First-principles data

Formula	Symmetry	Case	Method	Remark	ΔEf [eV]
ZrHfAl4C5	R3m	neutral V_Al defect (site 4 of 4), relative to the pure elements, supercell of 33 atoms	PBEsol	doubtful: it includes the strain energy of another functional's geometry	5.77